DFT results

1. Ga2Al3P3As2 (Imm2), at 2 GPa: DFT (PBEsol) lowest optical phonon at the zone centre (negative if imaginary) 76.40 cm⁻¹, mean electronic relative permittivity 9.679, long-wavelength refractive index (mean over directions) 3.111